Relaxed structures from a DFT study of these cases:
- a regular As-As bond with added H near the interface of Al2O3 on As-terminated In0.5Ga0.5As(001)
- a regular As-As bond near the interface of Al2O3 on As-terminated In0.5Ga0.5As(001)

They can include metastable forms and reference structures, such as a clean host or a free molecule. Learned potentials proposed many of the starting structures, and made any amorphous part.

A periodic cell (Al58As56Ga24H5In24O81, net moment 1 μB), relaxed in r2SCAN:
248
Lattice="11.849 0 0 0 11.7451 0 -0.5169 -0.4714 31.2563" pbc="T T T"
As 7.595 6.938 0.063
As 7.964 2.14 0.222
As 4.126 4.653 0.187
H 5.299 5.641 0.299
As 1.511 1.21 0.395
As 10.686 4.852 0.39
As 0.719 6.501 0.498
As 3.582 9.349 0.628
As 10.219 10.418 0.58
In 5.965 8.557 1.382
In 11.735 2.883 1.736
In 5.754 2.965 1.69
Ga 2.852 11.39 1.729
Ga 8.58 0.152 1.773
Ga 8.885 5.862 1.769
Ga 2.69 5.723 1.905
In 11.707 8.6 1.86
As 4.191 1.323 3.076
As 4.255 7.22 3.15
As 7.325 10.16 3.065
As 10.117 1.425 3.228
As 7.415 4.358 3.189
As 1.423 10.113 3.306
As 1.48 4.176 3.359
As 10.068 7.281 3.382
In 5.776 11.612 4.605
Ga 2.886 2.729 4.717
Ga 8.708 2.857 4.682
In 5.744 5.735 4.693
In 11.698 5.736 4.738
Ga 2.879 8.635 4.667
Ga 8.685 8.786 4.698
In 11.656 11.613 4.711
As 7.364 1.331 6.115
As 7.331 7.26 6.138
As 4.189 10.163 6.127
As 1.463 1.306 6.158
As 4.209 4.218 6.181
As 10.07 4.288 6.183
As 1.483 7.207 6.153
As 10.068 10.17 6.196
Ga 8.713 -0.104 7.624
In 11.704 2.803 7.609
Ga 2.811 5.709 7.598
Ga 8.7 5.791 7.609
In 5.757 8.704 7.643
In 11.701 8.665 7.622
Ga 2.818 11.586 7.628
In 5.799 2.768 7.656
As 4.178 1.306 9.113
As 10.094 1.34 9.072
As 1.439 4.28 9.081
As 7.359 4.305 9.093
As 4.156 7.182 9.061
As 10.073 7.221 9.1
As 1.447 10.134 9.1
As 7.364 10.179 9.102
Ga 2.805 2.807 10.537
Ga 8.746 2.828 10.519
Ga 2.795 8.619 10.542
In -0.163 -0.128 10.55
In 5.784 -0.133 10.618
In 5.721 5.737 10.575
In 11.645 5.708 10.555
Ga 8.719 8.713 10.572
As 1.409 1.387 11.996
As 7.392 1.415 12.024
As 1.387 7.174 12.008
As 7.324 7.227 12.01
As 4.2 10.049 11.997
As 10.104 10.173 12.049
As 4.145 4.244 12.061
As 10.094 4.21 12.055
Ga 2.809 -0.158 13.305
Ga 8.671 5.712 13.409
Ga 8.782 -0.014 13.484
Ga 2.689 5.671 13.486
In -0.169 8.656 13.513
In -0.151 2.789 13.607
In 5.811 2.843 13.562
In 5.769 8.636 13.603
As 4.151 1.247 14.791
As 1.444 10.253 14.822
As 4.021 7.111 14.938
As 9.984 7.142 14.874
As 7.431 10.274 14.889
As 1.401 4.249 15.145
As 7.331 4.421 15.061
As 10.14 1.342 15.152
Ga 8.798 8.784 16.317
Ga 2.862 8.856 16.274
In 5.639 -0.205 16.367
Ga 2.791 2.519 16.412
Ga 8.707 2.93 16.471
In 11.533 5.782 16.488
In -0.078 -0.236 16.621
In 5.53 5.717 16.587
As 0.768 7.97 17.503
As 6.595 7.975 17.51
H 8.429 0.326 17.738
As 2.127 0.585 17.795
As 7.322 1.364 17.764
As 4.561 3.51 17.767
As 10.655 9.46 17.933
As 4.677 9.602 17.864
As 9.978 4.51 18.24
H 1.097 7.683 18.955
Al 2.992 3.958 19.433
O 9.594 -0.257 19.741
O 1.388 4.666 19.739
O 6.864 5.897 19.819
Al -0.182 3.742 19.853
Al 6.905 7.846 19.906
O -0.015 1.953 19.968
Al 8.619 5.71 19.969
Al 1.564 1.054 20.089
Al 7.454 1.746 20.191
O 6.925 9.616 20.194
O 4.506 0.363 20.317
O 8.759 7.484 20.403
Al 10.39 1.037 20.499
O 9.126 2.325 20.517
Al 8.318 10.667 20.525
O 3.801 5.171 20.554
Al 5.612 10.828 20.623
O 2.727 2.508 20.66
O 6.092 2.804 20.701
Al 4.491 1.979 20.75
O 7.114 0.17 20.95
Al 5.459 5.749 20.869
Al 2.106 5.852 21.028
O 5.435 7.517 21.075
O 1.14 -0.122 21.293
O 2.611 7.529 21.401
O 11.125 3.873 21.574
O 8.725 4.96 21.6
O 0.361 6.402 21.58
Al 9.832 8.243 21.663
O -0.324 8.899 21.852
O 9.11 9.866 21.888
Al 9.322 3.323 22.004
Al 4.126 8.32 22
O 4.718 10.038 22.013
O 10.493 0.715 22.276
O 6.226 5.136 22.398
Al 1.06 7.851 22.395
Al 0.635 10.404 22.38
O 4.403 2.667 22.488
Al 6.17 3.336 22.457
O 1.958 4.768 22.484
O 7.783 2.549 22.637
Al 0.157 5.002 22.611
Al 2.692 3.201 22.705
Al 7.912 5.904 22.919
O 9.282 7.163 22.995
O 1.904 9.389 23.053
Al 9.717 10.832 23.239
Al 11.4 1.827 23.327
O 1.225 2.415 23.284
Al 4.772 10.98 23.577
O 5.868 0.752 23.725
O 10.087 2.981 23.655
O 4.088 7.713 23.702
O 11.4 10.726 23.841
O 8.455 0.02 24.021
Al 7.451 1.476 24.008
O 3.514 0.514 24.109
O 1.227 7.258 24.082
O 7.078 7.069 24.21
O 6.11 3.149 24.306
O 11.407 5.169 24.295
Al 4.617 1.948 24.414
O 8.304 4.855 24.381
O 6.114 10.032 24.385
O 9.039 9.443 24.533
O 3.206 3.305 24.59
Al 8.793 7.72 24.629
Al 2.568 8.538 24.564
Al 5.381 7.172 24.763
O 3.732 9.965 24.849
Al 9.943 4.267 24.879
O -0.041 1.403 25.012
Al 7.698 10.448 24.989
Al 6.678 4.615 25.118
Al 1.513 2.407 25.177
O 5.114 5.467 25.25
Al 0.818 6.017 25.317
Al -0.144 -0.281 25.413
Al 2.998 -0.294 25.667
O 7.865 1.637 25.813
Al 3.598 4.614 25.785
O 2.492 5.914 25.928
O 9.525 6.999 25.994
Al 5.288 9.839 25.99
O 1.327 10.77 26.022
O 4.917 1.987 26.248
O 0.963 3.742 26.174
O 2.44 1.32 26.254
O 5.272 8.084 26.277
O 2.198 8.435 26.321
O 9.851 3.423 26.422
O 10.303 0.021 26.489
Al 9.496 1.643 26.598
O 7.093 10.197 26.625
Al 6.533 2.324 26.768
O 6.821 4.072 26.756
O 0.289 6.678 26.885
O 4.408 11.133 26.858
Al 10.595 7.511 27.254
O 11.129 9.228 27.294
O 3.447 3.854 27.427
Al 1.117 9.526 27.362
Al 3.487 2.041 27.508
Al 2.134 6.964 27.473
Al 1.107 3.681 27.925
Al 5.202 7.598 28.007
Al 10.572 10.797 28.001
O 3.822 6.522 28.249
O 6.608 6.576 28.246
Al 9.685 3.693 28.273
Al 7.635 10.006 28.314
O 9.348 1.924 28.362
O 6.853 2.008 28.434
Al 6.752 4.848 28.358
O 0.372 11.13 28.505
O 1.808 2.127 28.561
O 11.35 4.09 28.641
O 8.35 8.484 28.588
Al 4.726 11.221 28.626
O 8.469 4.882 28.738
O 1.668 5.298 28.687
O 1.759 8.425 28.671
O 4.694 9.151 28.734
O 9 11.121 28.715
O 4.406 1.334 28.895
O 10.334 6.743 28.851
Al 3.613 4.882 28.965
O 6.501 11.184 29.033
O 5.371 4.082 29.148
O 2.937 11.014 29.126
Al 7.963 0.813 29.207
Al 8.404 6.825 29.171
Al 1.562 0.468 29.282
Al -0.106 5.701 29.363
Al 3.064 9.255 29.568
Al 5.619 2.367 29.699
H 9.065 9.269 30.655
H 10.667 10.854 31.096

A periodic cell (Al58As56Ga24H5In24O81, net moment 1 μB), relaxed in r2SCAN:
248
Lattice="11.849 0 0 0 11.7451 0 -0.5169 -0.4714 31.2563" pbc="T T T"
As 7.595 6.936 0.062
As 7.966 2.14 0.222
As 4.131 4.657 0.188
H 5.306 5.644 0.298
As 1.511 1.209 0.396
As 10.691 4.856 0.391
As 0.723 6.504 0.499
As 3.584 9.351 0.629
As 10.219 10.418 0.58
In 5.969 8.561 1.382
In 11.739 2.886 1.736
In 5.758 2.968 1.69
Ga 2.857 11.394 1.729
Ga 8.585 0.155 1.775
Ga 8.888 5.866 1.769
Ga 2.694 5.727 1.905
In 11.711 8.603 1.861
As 4.196 1.327 3.077
As 7.329 10.164 3.066
As 10.121 1.429 3.229
As 7.419 4.362 3.189
As 4.26 7.224 3.15
As 1.427 10.117 3.306
As 1.484 4.179 3.359
As 10.071 7.284 3.383
In 5.781 11.616 4.605
Ga 2.89 2.733 4.717
Ga 8.712 2.861 4.683
In 5.748 5.739 4.694
In 11.702 5.74 4.737
Ga 2.883 8.639 4.667
Ga 8.689 8.79 4.699
In 11.661 11.616 4.712
As 7.368 1.335 6.115
As 7.335 7.264 6.139
As 4.193 10.167 6.127
As 1.468 1.31 6.159
As 4.213 4.223 6.181
As 10.074 4.292 6.183
As 1.487 7.211 6.153
As 10.072 10.174 6.197
Ga 8.718 -0.099 7.625
In 11.708 2.807 7.609
Ga 2.815 5.713 7.598
Ga 8.705 5.795 7.609
In 5.761 8.708 7.643
In 11.705 8.669 7.622
Ga 2.822 11.59 7.628
In 5.804 2.772 7.656
As 4.182 1.311 9.113
As 10.098 1.345 9.072
As 1.443 4.284 9.081
As 7.364 4.31 9.093
As 4.16 7.187 9.061
As 10.077 7.225 9.1
As 1.451 10.139 9.1
As 7.368 10.183 9.102
Ga 2.809 2.812 10.537
Ga 8.75 2.832 10.52
Ga 2.799 8.623 10.542
In -0.159 -0.124 10.551
In 5.788 -0.129 10.619
In 5.725 5.742 10.575
In 11.649 5.712 10.555
Ga 8.723 8.718 10.572
As 1.413 1.392 11.996
As 7.396 1.419 12.024
As 1.391 7.178 12.008
As 7.328 7.23 12.01
As 4.205 10.053 11.997
As 10.108 10.177 12.049
As 4.149 4.248 12.061
As 10.098 4.214 12.055
Ga 2.814 -0.154 13.305
Ga 8.675 5.716 13.409
Ga 8.786 -0.01 13.484
Ga 2.692 5.675 13.485
In -0.165 8.659 13.513
In -0.147 2.793 13.607
In 5.815 2.847 13.562
In 5.773 8.641 13.603
As 4.155 1.251 14.791
As 1.447 10.257 14.822
As 4.026 7.115 14.938
As 9.988 7.145 14.875
As 7.436 10.277 14.889
As 1.405 4.253 15.144
As 7.334 4.425 15.061
As 10.144 1.345 15.152
Ga 8.803 8.787 16.318
Ga 2.866 8.86 16.274
In 5.643 -0.201 16.366
Ga 2.794 2.523 16.412
Ga 8.71 2.933 16.471
In 11.537 5.784 16.488
In -0.075 -0.232 16.621
In 5.532 5.721 16.586
As 0.773 7.973 17.502
As 6.598 7.978 17.51
H 8.431 0.329 17.739
As 2.131 0.588 17.795
As 7.325 1.367 17.764
As 4.564 3.513 17.767
As 10.661 9.463 17.935
As 4.682 9.606 17.864
As 9.98 4.511 18.24
H 1.102 7.686 18.954
Al 2.994 3.958 19.433
O 9.594 -0.257 19.741
O 1.39 4.664 19.739
O 6.866 5.896 19.819
Al -0.18 3.741 19.853
Al 6.907 7.845 19.907
O -0.014 1.952 19.968
Al 8.621 5.709 19.97
Al 1.566 1.054 20.089
Al 7.456 1.745 20.192
O 6.927 9.615 20.195
O 4.506 0.362 20.317
O 8.761 7.483 20.403
Al 10.393 1.035 20.499
O 9.129 2.325 20.517
Al 8.319 10.666 20.526
O 3.803 5.17 20.554
Al 5.612 10.826 20.621
O 2.729 2.508 20.662
O 6.093 2.804 20.701
Al 4.493 1.978 20.752
O 7.114 0.169 20.95
Al 5.461 5.748 20.87
Al 2.108 5.85 21.028
O 5.437 7.516 21.076
O 1.14 -0.123 21.292
O 2.613 7.528 21.399
O 11.127 3.873 21.574
O 8.727 4.959 21.6
O 0.363 6.4 21.58
Al 9.833 8.242 21.663
O -0.323 8.898 21.851
O 9.112 9.864 21.889
Al 9.325 3.322 22.005
Al 4.127 8.319 22
O 4.719 10.037 22.013
O 10.495 0.713 22.276
O 6.228 5.135 22.398
Al 1.062 7.851 22.392
Al 0.636 10.403 22.38
O 4.405 2.666 22.489
Al 6.171 3.335 22.457
O 1.961 4.767 22.484
O 7.785 2.548 22.637
Al 0.16 5 22.612
Al 2.693 3.198 22.703
Al 7.914 5.902 22.92
O 9.282 7.162 22.996
O 1.907 9.39 23.051
Al 9.717 10.829 23.241
Al 11.402 1.825 23.327
O 1.226 2.416 23.283
Al 4.773 10.979 23.577
O 5.869 0.75 23.728
O 10.09 2.98 23.655
O 4.089 7.712 23.701
O 11.401 10.722 23.841
O 8.456 0.019 24.022
Al 7.452 1.476 24.009
O 3.515 0.513 24.109
O 1.228 7.261 24.08
O 7.079 7.066 24.212
O 6.112 3.147 24.306
O 11.409 5.169 24.295
Al 4.618 1.946 24.416
O 8.306 4.853 24.381
O 6.115 10.03 24.384
O 9.039 9.442 24.533
O 3.207 3.302 24.59
Al 8.793 7.718 24.63
Al 2.569 8.538 24.563
Al 5.381 7.169 24.763
O 3.733 9.963 24.849
Al 9.946 4.266 24.88
O -0.037 1.398 25.01
Al 7.699 10.447 24.988
Al 6.679 4.616 25.118
Al 1.515 2.404 25.178
O 5.113 5.465 25.25
Al 0.817 6.025 25.314
Al -0.143 -0.284 25.413
Al 3 -0.296 25.668
O 7.867 1.636 25.814
Al 3.597 4.612 25.785
O 2.489 5.91 25.927
O 9.526 6.999 25.994
Al 5.29 9.837 25.99
O 1.329 10.766 26.022
O 4.918 1.985 26.249
O 0.963 3.734 26.177
O 2.442 1.317 26.256
O 5.273 8.082 26.277
O 2.201 8.431 26.321
O 9.853 3.421 26.423
O 10.304 0.021 26.489
Al 9.498 1.641 26.599
O 7.094 10.195 26.624
Al 6.534 2.324 26.768
O 6.822 4.072 26.756
O 0.288 6.681 26.883
O 4.41 11.13 26.858
Al 10.594 7.512 27.256
O 11.131 9.228 27.295
O 3.448 3.853 27.427
Al 1.119 9.521 27.36
Al 3.488 2.04 27.509
Al 2.132 6.959 27.474
Al 1.107 3.679 27.926
Al 5.202 7.596 28.006
Al 10.575 10.797 28.002
O 3.824 6.52 28.248
O 6.609 6.576 28.247
Al 9.687 3.692 28.273
Al 7.637 10.003 28.313
O 9.35 1.922 28.363
O 6.855 2.006 28.433
Al 6.753 4.847 28.358
O 0.373 11.132 28.506
O 1.811 2.127 28.564
O 11.351 4.087 28.644
O 8.355 8.481 28.583
Al 4.728 11.219 28.626
O 8.471 4.88 28.739
O 1.667 5.3 28.685
O 1.76 8.423 28.672
O 4.695 9.148 28.734
O 9.001 11.119 28.715
O 4.408 1.332 28.895
O 10.336 6.741 28.852
Al 3.617 4.88 28.965
O 6.503 11.181 29.033
O 5.372 4.08 29.147
O 2.939 11.012 29.126
Al 7.965 0.811 29.207
Al 8.406 6.824 29.171
Al 1.564 0.467 29.284
Al -0.106 5.699 29.365
Al 3.065 9.254 29.568
Al 5.621 2.364 29.698
H 9.054 9.262 30.665
H 10.661 10.847 31.082

A periodic cell (Al58As56Ga24H5In24O81, charge -1), relaxed in r2SCAN:
248
Lattice="11.849 0 0 0 11.7451 0 -0.5169 -0.4714 31.2563" pbc="T T T"
As 7.923 2.136 0.216
As 4.143 4.711 0.225
As 7.86 7.319 0.237
As 10.557 10.736 0.188
As 1.98 1.624 0.357
As 10.697 4.855 0.407
H 5.233 5.778 0.354
As 0.673 6.58 0.523
As 3.503 9.405 0.636
H 8.755 8.431 0.728
In 5.815 8.674 1.535
In 0.013 2.804 1.597
Ga 8.869 0.028 1.683
In 5.726 2.913 1.672
In 11.578 8.833 1.716
Ga 2.765 11.514 1.669
Ga 2.635 5.75 1.905
Ga 8.953 5.792 1.878
As 4.214 1.312 3.131
As 7.41 10.202 3.051
As 10.172 1.486 3.187
As 7.389 4.346 3.177
As 4.212 7.221 3.195
As 1.456 4.179 3.346
As 1.417 10.147 3.268
As 10.136 7.348 3.358
Ga 8.757 2.881 4.65
In 5.855 11.657 4.602
Ga 2.911 2.771 4.699
In 5.764 5.76 4.697
In 11.744 5.785 4.713
Ga 2.859 8.707 4.66
Ga 8.705 8.789 4.686
In 11.682 11.659 4.674
As 7.418 1.374 6.124
As 7.35 7.282 6.144
As 4.227 10.204 6.112
As 1.485 1.342 6.152
As 4.223 4.254 6.188
As 10.096 4.34 6.16
As 1.502 7.252 6.163
As 10.089 10.208 6.173
Ga 8.75 -0.076 7.618
In 5.822 2.797 7.642
In 11.722 2.84 7.582
Ga 2.831 5.749 7.597
Ga 8.722 5.814 7.603
In 5.77 8.733 7.632
In 11.709 8.707 7.608
Ga 2.845 11.622 7.607
As 4.2 1.338 9.11
As 10.124 1.375 9.07
As 1.455 4.309 9.076
As 7.381 4.329 9.095
As 4.178 7.215 9.069
As 10.091 7.254 9.097
As 1.471 10.167 9.09
As 7.385 10.206 9.096
In -0.137 -0.098 10.54
Ga 2.821 2.836 10.528
Ga 8.766 2.851 10.516
In 11.661 5.736 10.544
Ga 2.811 8.651 10.536
In 5.803 -0.107 10.606
In 5.742 5.762 10.57
Ga 8.735 8.74 10.566
As 1.429 1.414 11.999
As 7.41 1.436 12.025
As 1.403 7.199 12.006
As 7.342 7.251 12.012
As 4.218 10.078 11.996
As 10.125 10.201 12.045
As 10.111 4.239 12.054
As 4.161 4.271 12.062
Ga 2.826 -0.134 13.305
Ga 8.687 5.735 13.409
Ga 8.799 0.006 13.481
Ga 2.703 5.696 13.483
In -0.155 8.677 13.507
In -0.137 2.813 13.602
In 5.824 2.863 13.556
In 5.783 8.66 13.596
As 4.167 1.267 14.795
As 1.46 10.27 14.822
As 4.036 7.136 14.939
As 10.001 7.162 14.88
As 7.45 10.29 14.89
As 1.416 4.269 15.147
As 7.345 4.439 15.062
As 10.155 1.363 15.152
Ga 8.815 8.801 16.323
Ga 2.876 8.875 16.279
In 5.657 -0.19 16.363
Ga 2.802 2.536 16.413
Ga 8.719 2.946 16.47
In 11.547 5.797 16.492
In -0.066 -0.22 16.615
In 5.54 5.735 16.581
As 0.783 7.986 17.509
As 6.61 7.986 17.517
H 8.441 0.342 17.74
As 2.135 0.599 17.798
As 7.335 1.379 17.764
As 4.569 3.529 17.768
As 10.673 9.478 17.941
As 4.699 9.62 17.871
As 9.99 4.514 18.243
H 1.113 7.701 18.961
Al 2.994 3.95 19.437
O 9.586 -0.266 19.748
O 1.39 4.657 19.741
O 6.868 5.887 19.822
Al -0.179 3.73 19.858
Al 6.909 7.834 19.914
O -0.014 1.94 19.973
Al 8.624 5.7 19.974
Al 1.566 1.041 20.097
Al 7.456 1.737 20.194
O 6.928 9.6 20.21
O 4.495 0.35 20.318
O 8.764 7.473 20.41
Al 10.391 1.024 20.504
O 9.13 2.316 20.516
Al 8.314 10.657 20.538
O 3.801 5.161 20.562
Al 5.6 10.809 20.61
O 2.728 2.499 20.659
O 6.087 2.791 20.698
Al 4.487 1.964 20.756
O 7.103 0.159 20.94
Al 5.461 5.735 20.873
Al 2.103 5.842 21.033
O 5.435 7.502 21.079
O 1.142 -0.14 21.299
O 2.608 7.518 21.407
O 11.124 3.866 21.574
O 8.726 4.947 21.602
O 0.357 6.393 21.584
Al 9.836 8.231 21.671
O -0.325 8.889 21.871
O 9.114 9.854 21.895
Al 9.325 3.31 22.007
Al 4.124 8.302 22.009
O 4.708 10.02 22.004
O 10.496 0.703 22.278
O 6.229 5.119 22.398
Al 1.059 7.835 22.414
Al 0.637 10.394 22.401
O 4.401 2.652 22.487
Al 6.17 3.318 22.454
O 1.953 4.757 22.484
O 7.783 2.528 22.628
Al 0.152 4.994 22.617
Al 2.692 3.194 22.715
Al 7.917 5.891 22.924
O 9.287 7.149 23
O 1.898 9.37 23.071
Al 11.399 1.81 23.338
O 1.222 2.407 23.284
Al 9.72 10.811 23.255
Al 4.77 10.955 23.573
O 5.869 0.728 23.726
O 10.083 2.964 23.655
O 4.09 7.694 23.707
O 11.402 10.729 23.858
O 8.448 0 24.013
Al 7.451 1.46 24.007
O 3.513 0.49 24.09
O 1.23 7.224 24.093
O 7.085 7.057 24.208
O 6.112 3.124 24.295
O 11.399 5.149 24.297
Al 4.61 1.923 24.411
O 8.305 4.836 24.38
O 6.11 9.994 24.369
O 9.038 9.431 24.536
O 3.208 3.305 24.584
Al 8.797 7.707 24.635
Al 2.561 8.517 24.584
Al 5.388 7.161 24.766
O 3.734 9.944 24.846
Al 9.941 4.243 24.89
O -0.041 1.403 25.022
Al 7.686 10.431 24.98
Al 6.676 4.591 25.103
Al 1.509 2.411 25.178
O 5.124 5.454 25.241
Al 0.83 5.966 25.334
Al -0.143 -0.28 25.444
Al 2.997 -0.307 25.66
O 7.87 1.62 25.807
Al 3.61 4.608 25.793
O 2.513 5.916 25.935
O 9.526 6.985 25.999
Al 5.284 9.821 25.99
O 1.335 10.758 26.011
O 2.446 1.318 26.222
O 4.909 1.966 26.231
O 0.971 3.774 26.159
O 5.289 8.059 26.29
O 2.196 8.435 26.338
O 9.844 3.405 26.436
O 10.319 0.017 26.523
Al 9.488 1.618 26.633
O 7.066 10.197 26.607
O 6.81 4.044 26.738
Al 6.523 2.289 26.752
O 4.403 11.12 26.848
O 0.293 6.661 26.882
Al 10.61 7.503 27.252
O 11.128 9.22 27.316
O 3.488 3.852 27.429
Al 1.119 9.549 27.395
Al 3.463 2.036 27.508
Al 2.127 6.963 27.485
Al 1.082 3.682 27.925
Al 5.194 7.582 28.025
Al 10.574 10.781 28.07
Al 9.673 3.68 28.297
Al 6.735 4.797 28.331
O 3.816 6.508 28.26
O 6.574 6.528 28.331
Al 7.604 9.998 28.299
O 9.339 1.922 28.389
O 6.845 1.988 28.412
O 1.794 2.127 28.5
O 8.292 8.455 28.523
O 0.401 11.119 28.481
O 11.334 4.089 28.647
O 8.945 11.13 28.642
Al 4.704 11.224 28.621
O 8.441 4.868 28.746
O 1.662 5.279 28.693
O 1.755 8.411 28.683
O 4.687 9.128 28.737
O 10.31 6.723 28.836
O 4.399 1.337 28.881
Al 3.597 4.87 28.984
O 6.469 11.166 29.031
Al 8.391 6.803 29.102
O 2.931 10.998 29.1
Al 7.94 0.797 29.222
O 5.389 4.075 29.194
Al 1.548 0.47 29.329
Al -0.127 5.688 29.407
Al 3.06 9.251 29.573
Al 5.631 2.339 29.705
H 9.014 9.335 30.826

A periodic cell (Al58As56Ga24H5In24O81, net moment 1 μB), relaxed in r2SCAN:
248
Lattice="11.849 0 0 0 11.7451 0 -0.5169 -0.4714 31.2563" pbc="T T T"
As 7.954 2.142 0.211
As 4.073 4.642 0.191
As 7.812 7.219 0.204
As 10.511 10.675 0.262
As 1.413 1.144 0.378
As 10.669 4.848 0.406
H 5.166 5.679 0.373
As 0.652 6.563 0.509
As 3.525 9.34 0.631
In 5.86 8.654 1.534
Ga 8.824 0.032 1.691
In 5.758 2.911 1.658
In 11.744 2.876 1.74
In 11.564 8.781 1.747
Ga 2.786 11.384 1.747
Ga 2.622 5.754 1.881
Ga 8.965 5.818 1.897
As 4.173 1.314 3.064
As 7.401 10.194 3.056
As 10.123 1.44 3.238
As 7.385 4.352 3.18
As 4.22 7.193 3.179
As 1.393 10.082 3.312
As 1.479 4.184 3.357
As 10.122 7.34 3.393
In 5.801 11.628 4.576
Ga 2.892 2.736 4.711
Ga 8.714 2.866 4.676
In 5.745 5.737 4.711
In 11.723 5.759 4.737
Ga 2.863 8.652 4.68
Ga 8.683 8.781 4.712
In 11.671 11.626 4.707
As 7.365 1.346 6.11
As 7.33 7.265 6.149
As 4.207 10.18 6.111
As 1.471 1.32 6.16
As 4.209 4.22 6.188
As 10.074 4.313 6.169
As 1.49 7.218 6.173
As 10.071 10.184 6.191
Ga 8.718 -0.092 7.618
In 11.706 2.821 7.599
Ga 2.816 5.717 7.609
Ga 8.706 5.799 7.613
In 5.757 8.721 7.644
In 11.699 8.682 7.625
Ga 2.833 11.6 7.619
In 5.804 2.774 7.661
As 4.184 1.314 9.118
As 10.1 1.354 9.065
As 1.441 4.287 9.084
As 7.366 4.313 9.095
As 4.164 7.194 9.065
As 10.077 7.232 9.102
As 1.458 10.148 9.094
As 7.369 10.191 9.1
In -0.155 -0.114 10.543
Ga 2.81 2.816 10.539
Ga 8.754 2.836 10.52
Ga 2.801 8.631 10.541
In 5.792 -0.124 10.621
In 5.73 5.749 10.576
In 11.651 5.72 10.556
Ga 8.724 8.726 10.572
As 1.415 1.396 11.998
As 7.4 1.424 12.025
As 1.394 7.186 12.008
As 7.332 7.238 12.012
As 4.207 10.058 11.998
As 10.113 10.186 12.045
As 10.101 4.22 12.055
As 4.152 4.255 12.061
Ga 2.816 -0.149 13.307
Ga 8.68 5.722 13.409
Ga 8.791 -0.005 13.484
Ga 2.696 5.683 13.486
In -0.162 8.668 13.513
In -0.144 2.799 13.607
In 5.818 2.853 13.561
In 5.776 8.647 13.604
As 4.159 1.256 14.791
As 1.452 10.261 14.826
As 4.029 7.123 14.94
As 9.993 7.153 14.875
As 7.441 10.282 14.889
As 1.41 4.259 15.144
As 7.339 4.431 15.061
As 10.149 1.35 15.152
Ga 8.809 8.793 16.32
Ga 2.87 8.865 16.28
In 5.647 -0.196 16.365
Ga 2.799 2.53 16.412
Ga 8.717 2.939 16.468
In 11.543 5.792 16.486
In -0.071 -0.227 16.623
In 5.538 5.727 16.585
As 0.777 7.978 17.507
As 6.604 7.982 17.511
H 8.437 0.334 17.735
As 2.136 0.595 17.794
As 7.331 1.373 17.76
As 4.571 3.52 17.765
As 10.664 9.469 17.939
As 4.691 9.613 17.869
As 9.989 4.515 18.238
H 1.108 7.683 18.956
Al 3.001 3.961 19.434
O 9.599 -0.254 19.741
O 1.397 4.669 19.741
O 6.873 5.897 19.819
Al -0.173 3.744 19.853
Al 6.914 7.846 19.907
O -0.007 1.956 19.967
Al 8.629 5.71 19.966
Al 1.573 1.058 20.089
Al 7.463 1.747 20.188
O 6.934 9.615 20.196
O 4.507 0.364 20.315
O 8.769 7.483 20.402
Al 10.399 1.038 20.498
O 9.135 2.328 20.516
Al 8.323 10.669 20.525
O 3.811 5.172 20.557
Al 5.613 10.825 20.609
O 2.736 2.512 20.662
O 6.098 2.804 20.699
Al 4.497 1.979 20.751
O 7.116 0.171 20.942
Al 5.469 5.749 20.871
Al 2.116 5.852 21.03
O 5.445 7.516 21.08
O 1.146 -0.118 21.293
O 2.62 7.53 21.399
O 11.136 3.875 21.575
O 8.736 4.959 21.595
O 0.37 6.401 21.585
Al 9.841 8.244 21.659
O -0.316 8.902 21.85
O 9.118 9.866 21.887
Al 9.334 3.323 22.004
Al 4.133 8.321 22
O 4.721 10.038 22.006
O 10.501 0.716 22.275
O 6.238 5.133 22.4
Al 1.069 7.856 22.391
Al 0.642 10.408 22.381
O 4.412 2.664 22.491
Al 6.179 3.332 22.454
O 1.971 4.771 22.488
O 7.793 2.548 22.634
Al 0.17 4.999 22.615
Al 2.701 3.201 22.708
Al 7.926 5.901 22.914
O 9.287 7.164 22.993
O 1.916 9.395 23.047
Al 9.727 10.831 23.236
Al 11.411 1.826 23.328
O 1.232 2.421 23.286
Al 4.781 10.976 23.57
O 5.88 0.746 23.732
O 10.099 2.982 23.657
O 4.094 7.716 23.703
O 11.406 10.724 23.841
O 8.461 0.013 24.013
Al 7.466 1.473 24.003
O 3.522 0.513 24.105
O 1.231 7.273 24.082
O 7.086 7.055 24.219
O 6.118 3.148 24.303
O 11.423 5.167 24.301
Al 4.625 1.944 24.411
O 8.317 4.851 24.374
O 6.119 10.011 24.369
O 9.045 9.438 24.534
O 3.213 3.302 24.593
Al 8.8 7.715 24.628
Al 2.573 8.55 24.563
Al 5.386 7.178 24.765
O 3.746 9.966 24.846
Al 9.955 4.267 24.884
O -0.028 1.397 25.008
Al 7.699 10.443 24.973
Al 6.681 4.627 25.093
Al 1.521 2.401 25.185
O 5.114 5.472 25.245
Al 0.822 6.041 25.314
Al -0.137 -0.285 25.418
Al 3.008 -0.295 25.665
O 7.89 1.647 25.801
Al 3.603 4.614 25.787
O 2.49 5.908 25.929
O 9.538 6.988 25.989
Al 5.297 9.84 25.986
O 1.344 10.757 25.992
O 4.927 1.977 26.239
O 0.971 3.719 26.198
O 2.45 1.315 26.263
O 5.297 8.08 26.291
O 2.215 8.435 26.322
O 9.859 3.431 26.434
O 10.329 0.03 26.506
Al 9.512 1.642 26.613
O 7.082 10.219 26.606
Al 6.545 2.324 26.739
O 6.82 4.082 26.734
O 0.297 6.689 26.886
O 4.405 11.122 26.865
Al 10.605 7.527 27.245
O 11.14 9.236 27.294
O 3.489 3.856 27.431
Al 1.128 9.54 27.36
Al 3.5 2.043 27.509
Al 2.142 6.969 27.472
Al 1.096 3.673 27.944
Al 5.204 7.603 28.022
Al 10.592 10.799 28.036
O 3.831 6.518 28.248
Al 9.689 3.7 28.284
Al 6.752 4.833 28.329
O 6.596 6.567 28.345
Al 7.639 10.015 28.288
O 9.361 1.936 28.376
O 6.869 2.013 28.402
O 8.348 8.475 28.495
O 0.422 11.127 28.459
O 1.825 2.133 28.578
Al 4.734 11.229 28.631
O 11.348 4.099 28.668
O 8.461 4.894 28.742
O 1.674 5.295 28.686
O 1.771 8.43 28.669
O 8.983 11.14 28.658
O 10.332 6.743 28.835
O 4.699 9.146 28.752
O 4.426 1.345 28.892
Al 3.611 4.88 28.968
O 6.503 11.18 29.028
Al 8.428 6.833 29.095
Al 7.969 0.816 29.202
O 5.401 4.095 29.186
O 2.961 11.024 29.156
Al 1.571 0.466 29.292
Al -0.094 5.716 29.372
Al 3.069 9.261 29.575
Al 5.659 2.359 29.691
H 9.004 9.275 30.832
H 6.424 5.593 31.011
